Calculated properties

According to optB88-vdW, a nanosheet of Pt4S4TeSe3 (remark: doubtful) has a CBM depth below vacuum of 5.19 eV. According to rev-vdW-DF2, a sheet of δ-GaSe [P63mc] (2 layers) has a CBM depth below vacuum of 4.32 eV. Experiment gives GaSe (phase not stated) an electron affinity of 3.35 eV. According to r²SCAN, the (11-20) surface of Cd4HgS5 [R3m] (4.1 Å film) has a CBM depth below vacuum of 3.87 eV. According to PBEsol, a (0001)-oriented surface of Ga2Se3 [P6122] (6.4 Å film) has a CBM depth below vacuum of 3.98 eV. According to optB86b-vdW, a (001)-oriented surface of rutile SnO2 (4.9 Å film) has a CBM depth below vacuum of 5.99 eV. When SnO2 (P42/mnm) is measured, the electron affinity is 4.8 eV. According to PBE, a (11-20)-oriented surface of O3-NaCoO2 [R-3m] (5.8 Å film) has a CBM depth below vacuum of 3.14 eV. At the PBE+D3(BJ) level, a sheet of beta-GaS [P63/mmc] (1 layer) shows a CBM depth below vacuum of 3.77 eV. According to PBE, a (001)-oriented surface of Ge (10.0 Å film, hydrogen-capped) has a CBM depth below vacuum of 3.58 eV.